Calculated properties

Task: estimate the r²SCAN ΔSCF on r²SCAN+rVV10 geometries result for a surface Cu atom (bonded to H and 8 Cu, and to Si of the adsorbate; 0.1 Å above the adsorbate-free surface's top heavy atom; one of 2 alike) beside the adsorbed product of the step SiH2Cl2 → SiH2Cl* + Cl* on clean Cu(100) surface (adsorbed at a surface density of 0.99 × 10¹⁴ per cm²) (remark: its lab check passed, but had no case like this; the product may have lower forms).
Answer: E_B(Cu 2p3/2) (E_F = 0, calibrated to one experimental line) 933.04 eV, Cu 2p3/2 BE shift from the substrate signal 0.24 eV, initial-state contribution to the Cu 2p3/2 core-level shift relative to the substrate peak 0.17 eV and screening component of the substrate-referenced copper 2p3/2 binding-energy shift 0.07 eV